First-principles data

Zr$_2$AgAuHg$_4$ (space group Amm2, #38) by AM05 -> density of states N(E) averaged over approximately E$_F$ ± 0.2 eV 0.567 states/eV per atom
hexagonal diamond Si, biaxial ε$_∥$ = -3.6%, (11$\bar{2}$0) plane by HSE06 (remark: doubtful: the gap is so narrow that the bands may be crossed or inverted) -> computed E$_g$^dir 1.152 eV; vs expt.: unstrained Si (Fd-3m): smallest direct gap = 3.37 eV (298 K)
Zr2InN (space group P63/mmc), +1% uniaxial strain along [0001] by LDA -> density of states N(E) averaged over approximately E$_F$ ± 0.2 eV 0.404 states/eV per atom
BaSrAl$_4$O$_8$ (space group P$\bar{3}$1m, #162) by SG4 -> bulk modulus B$_0$ 102 GPa